DFT results

MS-B86bl run on Pb4Te2Br3Cl [Cm] finished: hole mass (harmonic mean over directions) = 0.760 m_e
PBEsol+U run on MgSnCl6 [R-3] finished: hole mass (harmonic mean over directions) = 0.950 m_e
DFT-LDA run on InB4NP4 [R3m] finished: hole mass (harmonic mean over directions) = 0.429 m_e
GGA-PBEsol run on LaScInN3 [Imm2] (remark: doubtful: the gap is so narrow that the bands may be inverted) finished: hole mass (harmonic mean over directions) = 0.617 m_e
HSE run on Hf2TiSiC4 [P3m1] (remark: doubtful) finished: hole mass (harmonic mean over directions) = 3.355 m_e
DFT-LDA run on LaGaTe2 [Pmc21] finished: hole mass (harmonic mean over directions) = 0.306 m_e
r2SCAN+D3(BJ) run on Mg2In2S3Te2 [P-3m1] finished: hole mass (harmonic mean over directions) = 0.299 m_e
GGA-PBEsol run on Be2Cd2STe3 [Pmm2] finished: hole mass (harmonic mean over directions) = 0.264 m_e, shear modulus (Hill average) = 22.13 GPa, Young's modulus (Hill average) = 58.49 GPa, Poisson's ratio (Hill average) = 0.322, longitudinal speed of sound in a polycrystal = 3.949 km/s
DFT-LDA run on ZnSc2GeN4 [Pm] (remark: doubtful) finished: hole mass (harmonic mean over directions) = 1.280 m_e
HSE run on CsRb2KH4 [P4/mmm] finished: hole mass (harmonic mean over directions) = 0.798 m_e, shear modulus (Hill average) = 8.55 GPa, Young's modulus (Hill average) = 20.61 GPa, highest zone-centre vibration of the computed cell = 626.0 cm⁻¹, Poisson's ratio (Hill average) = 0.205, longitudinal speed of sound in a polycrystal = 2.990 km/s
r²SCAN run on LaAu2InO4 [P-3m1] (remark: doubtful) finished: hole mass (harmonic mean over directions) = 0.745 m_e
rVV10 run on Sc3H2FBr3I3 [Cm] (remark: doubtful) finished: hole mass (harmonic mean over directions) = 0.798 m_e
PBEsol+SOC run on YInOSe2 [P4/nmm] finished: hole mass (harmonic mean over directions) = 0.403 m_e
WC run on LaSH [P63/mmc] finished: hole mass (harmonic mean over directions) = 1.047 m_e
r²SCAN run on CaB2ZrO6 [R-3c] finished: hole mass (harmonic mean over directions) = 2.247 m_e
GGA-PBEsol run on Y2SSe2 [Immm] finished: hole mass (harmonic mean over directions) = 0.386 m_e, shear modulus (Hill average) = 26.05 GPa, Young's modulus (Hill average) = 66.08 GPa, Poisson's ratio (Hill average) = 0.268, longitudinal speed of sound in a polycrystal = 4.249 km/s
r²SCAN run on SrCdO2 [R-3m] (remark: doubtful) finished: hole mass (harmonic mean over directions) = 1.026 m_e
DFT-LDA run on Ca3Tl3Se2SCl3 [Cm] finished: hole mass (harmonic mean over directions) = 0.560 m_e, energy of mixing from CaTlSeCl and CaTlSCl in the R3m structure = -0.322 meV/atom
TASK run on RbLaPbF6 [P3] finished: hole mass (harmonic mean over directions) = 4.781 m_e
r²SCAN run on Ba2AlTaO6 [Fm-3m] (remark: doubtful) finished: hole mass (harmonic mean over directions) = 1.229 m_e
AM05 run on FrK2I2Cl [Cm] (remark: doubtful) finished: hole mass (harmonic mean over directions) = 1.869 m_e
mBEEF run on SrCaBiBr [R3m] finished: hole mass (harmonic mean over directions) = 0.432 m_e
r2SCAN+rVV10 run on BaBi2Al2O7 [R32] finished: hole mass (harmonic mean over directions) = 1.728 m_e
r²SCAN run on BaMgTiSe4 [P4/nbm] finished: hole mass (harmonic mean over directions) = 1.145 m_e